As-vacancy defect near the Al$_{2}$O$_{3}$–In$_{0.5}$Ga$_{0.5}$As(001) (cation-terminated) interface, at 2.0 Å into In$_{0.5}$Ga$_{0.5}$As off interface 1, the cation-terminated In$_{0.5}$Ga$_{0.5}$As (001) upper face bordering Al$_{2}$O$_{3}$, with bonds to 2 Ga and 2 In / HSE (remark: one site in one model; this method missed its lab check) / isotropic In-115 hyperfine coupling constant of the atom with the largest spin density, charge state +2: 2938.9 MHz